r²SCAN+rVV10 gives trigonal cesium tellurite (No. 150) a theoretical electronic band gap of 3.82 eV.
DFT-HSE06 predicts that rhombohedral Na2Mn3Br8 (No. 166) has a theoretical electronic band gap of 4.41 eV.